DFT results

strontium palladium oxide (SrPdO3) [Pnma, #62] by DFT (r2SCAN) -> magnetic moment per atom 0.00 μB per atom
Cs-Pt-Tl compound Cs5Pt4Tl [I-4, #82] by DFT-PBE -> magnetic moment per atom 0.00 μB per atom
SrW2P2 [I4/mmm] by DFT (r2SCAN) -> magnetic moment per atom 0.00 μB per atom
cadmium cobalt iron oxide (Cd2CoFeO6) [R-3, #148] by r2SCAN+U -> magnetic moment per atom 0.50 μB per atom